DFT results

Task: estimate the PBEsol on HSE06 geometries result for the Co interstitial in monoclinic hafnium dioxide (charge +2, spin 1/2, about Ci symmetry, nucleus: Hf with 7 O at 2.02 to 2.27 Å, 4.69 Å from the atom with the most spin, mean of 2 alike) (remark: hardly checked against measurements for such a metal; the isotropic part lacks core polarization).
Answer: isotropic component of the ¹⁷⁷Hf hyperfine tensor 2.84 MHz and axial part (A∥ − A_iso)/2 of the ¹⁷⁷Hf hyperfine tensor 0.72 MHz

Q: What does PBEsol + Boltzmann transport with a constant mean free path give for Cu2HfP2 (P-3m1, #164) (r2SCAN-optimized geometry) (remark: not checked against measurements)?
A: The transverse Lorentz-force magnetoresistance Δρ/ρ (mean over three axes, B × MFP = 100 T nm) is 2.4 %, the transverse Lorentz-force magnetoresistance Δρ/ρ (mean over three axes, B × MFP = 1000 T nm) is 81 %, the orbital magnetoresistance with field parallel to current (average of three axes, B times mean free path = 100 T nm) is 1.0 % and the orbital magnetoresistance with field parallel to current (average of three axes, B times mean free path = 1000 T nm) is 28 %.